Calculated properties

compound	symmetry	theory	result	experiment
Na5Ba4SrMg5Ga5Se20	I-4	DFT (r2SCAN)	high-frequency dielectric constant ε∞ 5.03; lowest optical phonon frequency ω_opt(Γ) 37 1/cm; ω_max(Γ) with LO–TO splitting 331 1/cm; mean infrared-active phonon frequency 102 1/cm	-
ordered Hg0.25Zn0.75SiAs2	P-4, no. 81	r2SCANh	high-frequency dielectric constant ε∞ 10.96; lowest optical phonon frequency ω_opt(Γ) 45 1/cm; ω_max(Γ) with LO–TO splitting 422 1/cm	-
LiBiS2	P3m1	DFT (r2SCAN)	high-frequency dielectric constant ε∞ 7.47; lowest optical phonon frequency ω_opt(Γ) 82 1/cm; ω_max(Γ) with LO–TO splitting 436 1/cm; mean infrared-active phonon frequency 88 1/cm	-
MgNiO2 (magnesium nickel oxide)	R-3m, no. 166	HSE06, on the structure from r2SCAN+U	high-frequency dielectric constant ε∞ 3.77	-
SiC	P6_222, no. 180	r2SCANh	high-frequency dielectric constant ε∞ 9.65; lowest optical phonon frequency ω_opt(Γ) 259 1/cm; ω_max(Γ) with LO–TO splitting 907 1/cm	SiC (α): electronic permittivity 6.7 (from n squared)
KN3H	P1	hybrid DFT (HSE06)	high-frequency dielectric constant ε∞ 2.11; lowest optical phonon frequency ω_opt(Γ) 20 1/cm; ω_max(Γ) with LO–TO splitting 3571 1/cm	-
SrZn(CN2)2	Ccce, no. 68	r2SCANh	high-frequency dielectric constant ε∞ 3.61; lowest optical phonon frequency ω_opt(Γ) 75 1/cm; ω_max(Γ) with LO–TO splitting 2261 1/cm	-
GaVO4 (gallium vanadium oxide)	C2/m, no. 12	r2SCAN+U	high-frequency dielectric constant ε∞ 5.08; wavenumber of the softest optical phonon 98 1/cm; ω_max(Γ) with LO–TO splitting 1058 1/cm; maximum principal refractive index n_max 2.43; max. principal BEC of V 7.78 e	-
Th3Ni3Sb4	I-43d	DFT (r2SCAN)	high-frequency dielectric constant ε∞ 23.47; lowest optical phonon frequency ω_opt(Γ) 76 1/cm; ω_max(Γ) with LO–TO splitting 195 1/cm	-
PtS2 (platinum sulfide)	R-3m, no. 166	HSE06+D3	high-frequency dielectric constant ε∞ 10.82; lowest optical phonon frequency ω_opt(Γ) 328 1/cm; ω_max(Γ) with LO–TO splitting 365 1/cm	-
wolframite InNbO4	-	r2SCANh	high-frequency dielectric constant ε∞ 4.58; lowest optical phonon frequency ω_opt(Γ) 121 1/cm; ω_max(Γ) with LO–TO splitting 841 1/cm	-
KRuO3 (potassium ruthenium oxide)	P6_3/mmc, no. 194	HSE06, on the structure from r2SCAN	high-frequency dielectric constant ε∞ 9.08	-
CaAu2O4 (calcium gold oxide)	I4_1/a, no. 88	B3LYP	high-frequency dielectric constant ε∞ 5.60; lowest optical phonon frequency ω_opt(Γ) 106 1/cm; ω_max(Γ) with LO–TO splitting 681 1/cm	-
YHfTaO6 (yttrium hafnium tantalum oxide)	P312, no. 149	r2SCANh	high-frequency dielectric constant ε∞ 3.99; lowest optical phonon frequency ω_opt(Γ) 61 1/cm; ω_max(Γ) with LO–TO splitting 758 1/cm	-
Cu2TiO3 (copper titanium oxide)	Pmmn, no. 59	r2SCAN+U	high-frequency dielectric constant ε∞ 5.92	-
WO3 (tungsten oxide)	Fd-3m, no. 227	DFT (r2SCAN)	high-frequency dielectric constant ε∞ 5.34; lowest optical phonon frequency ω_opt(Γ) -174 1/cm; ω_max(Γ) with LO–TO splitting 986 1/cm	WO3 (P21/c): electronic permittivity 5 (300 K)
Cs2MgTe2	Cmc21	DFT (r2SCAN)	high-frequency dielectric constant ε∞ 4.31	-
BiIn2Te4	I4/m	HSE06, on the structure from r2SCAN+rVV10	high-frequency dielectric constant ε∞ 10.70	-
BaSiO3	P212121	r2SCAN0	high-frequency dielectric constant ε∞ 2.68; lowest optical phonon frequency ω_opt(Γ) 42 1/cm; ω_max(Γ) with LO–TO splitting 1114 1/cm	-
Pb4MgS5 (lead magnesium sulfide)	I4/m, no. 87	DFT (r2SCAN)	high-frequency dielectric constant ε∞ 10.86; lowest optical phonon frequency ω_opt(Γ) -113 1/cm; ω_max(Γ) with LO–TO splitting 289 1/cm	-
AgSi2As3	Cmc2_1, no. 36	HSEsol	high-frequency dielectric constant ε∞ 12.53; lowest optical phonon frequency ω_opt(Γ) 40 1/cm; ω_max(Γ) with LO–TO splitting 435 1/cm	-
anatase (TiO2)	-	hybrid DFT (HSE06)	high-frequency dielectric constant ε∞ 5.29; lowest optical phonon frequency ω_opt(Γ) 137 1/cm; ω_max(Γ) with LO–TO splitting 883 1/cm	electronic permittivity 6.25 (anatase, single crystal, from square of refractive index)
ordered Ba0.25Sr0.75MnO3	Im-3m, no. 229	PBEsol+U, on the structure from r2SCAN+U	high-frequency dielectric constant ε∞ 12.13	-
BaGa2O4 (barium gallium oxide)	Pna2_1, no. 33	r2SCANh	high-frequency dielectric constant ε∞ 3.15; lowest optical phonon frequency ω_opt(Γ) 51 1/cm; ω_max(Γ) with LO–TO splitting 853 1/cm	-